Calculated properties

formula	space group	functional	result
LaCoRh<sub>2</sub>Ga<sub>4</sub> intermetallic	R-3m, rhombohedral	r2SCAN	electrons per atom (filled shells, Rh 4d) 8.4; band centre from the Fermi level (filled shells, Rh 4d) -2.68 eV; electrons per atom (filled shells, Ga 4s) 1.1; band centre from the Fermi level (filled shells, Ga 4s) -6.98 eV; electrons per atom (filled shells, Ga 4p) 2.1; band centre from the Fermi level (filled shells, Ga 4p) -3.50 eV
lanthanum cobalt gallium nitride LaCo<sub>2</sub>GaN	Cmcm, orthorhombic	r2SCAN	electrons per atom (filled shells, Ga 4s) 1.2; band centre from the Fermi level (filled shells, Ga 4s) -6.99 eV; electrons per atom (filled shells, Ga 4p) 2.4; band centre from the Fermi level (filled shells, Ga 4p) -2.73 eV; electrons per atom (filled shells, N 2p) 4.0; band centre from the Fermi level (filled shells, N 2p) -4.49 eV
Sc<sub>2</sub>FeRh<sub>5</sub> intermetallic	Pbam, orthorhombic	r2SCAN	electrons per atom (filled shells, Sc 3d) 1.8; band centre from the Fermi level (filled shells, Sc 3d) -2.55 eV; electrons per atom (filled shells, Fe 3d) 6.4; band centre from the Fermi level (filled shells, Fe 3d) -3.66 eV; electrons per atom (filled shells, Rh 4d) 8.4; band centre from the Fermi level (filled shells, Rh 4d) -2.48 eV
WRh<sub>6</sub>Zn<sub>5</sub> intermetallic	Cmmm, orthorhombic	r2SCAN	electrons per atom (filled shells, W 5d) 4.7; band centre from the Fermi level (filled shells, W 5d) -3.97 eV; electrons per atom (filled shells, Rh 4d) 8.6; band centre from the Fermi level (filled shells, Rh 4d) -2.59 eV; electrons per atom (filled shells, Zn 3d) 10; band centre from the Fermi level (filled shells, Zn 3d) -7.02 eV
calcium platinum gold silicide Ca<sub>2</sub>Pt<sub>3</sub>AuSi<sub>4</sub>	P-4m2, tetragonal	r2SCAN	electrons per atom (filled shells, Pt 5d) 9.0; band centre from the Fermi level (filled shells, Pt 5d) -4.35 eV; electrons per atom (filled shells, Au 5d) 9.6; band centre from the Fermi level (filled shells, Au 5d) -5.78 eV; electrons per atom (filled shells, Si 3p) 3.1; band centre from the Fermi level (filled shells, Si 3p) -3.95 eV
Zr<sub>4</sub>C<sub>2</sub>AsS	P-6m2, hexagonal	r2SCAN	electrons per atom (filled shells, Zr 4d) 2.9; band centre from the Fermi level (filled shells, Zr 4d) -3.10 eV; electrons per atom (filled shells, C 2p) 3.3; band centre from the Fermi level (filled shells, C 2p) -3.10 eV; electrons per atom (filled shells, As 4s) 1.5; band centre from the Fermi level (filled shells, As 4s) -10.79 eV
EuCo<sub>2</sub>Al<sub>9</sub> intermetallic	P6/mmm, hexagonal	r2SCAN	electrons per atom (filled shells, Eu 5d) 1.5; band centre from the Fermi level (filled shells, Eu 5d) -2.84 eV; electrons per atom (filled shells, Eu 4f) 6.9; band centre from the Fermi level (filled shells, Eu 4f) -0.42 eV; electrons per atom (filled shells, Co 3d) 8.1; band centre from the Fermi level (filled shells, Co 3d) -2.17 eV
KY(BH<sub>4</sub>)<sub>4</sub> (potassium yttrium borohydride)	Cmcm, orthorhombic	r2SCAN	electrons per atom (filled shells, H 1s) 0.9; band centre from the valence band top (filled shells, H 1s) -1.96 eV